At the r2SCAN level, AlBaH5 (space group Pna21, no. 33) shows a shear modulus of 25 GPa and a Young's modulus of 63 GPa. According to HSEsol, zirconium magnesium molybdate (space group Pna21, no. 33) has a formation energy of -2.40 eV per atom.